DFT results

r2SCAN meta-GGA run on Rh-site Mn at the [1-10] symmetric tilt Σ3 (111) grain boundary in CsCl-type RhAl, substituting on the most open Rh site, one solute atom per 0.61 nm² (remark: not checked against measurements) finished: segregation energy from a substitutional site in bulk RhAl (negative if bound) = -0.40 eV